DFT results

Within r²SCAN, Ga₃Ti/a-Al₂O₃ (remark: a learned potential made the glass; this method failed a lab check: effective work function on HfO₂) is found to have an effective metal work function of 4.104 eV.